ordered Zr0.2Ti0.8N (space group R-3m, #166), oxygen on the nitrogen site (O_N) (site 1 of 3), substituted fraction x = 1/20
functional: DFT (r2SCAN)
density of electronic states g(E) within roughly 0.4 eV on either side of the Fermi level: 0.390 states/eV per atom